Computed values

- MgCd3S3Se (P3m1): DFT-PBE directional harmonic mean hole mass ⟨1/mh*⟩⁻¹ 0.399 m0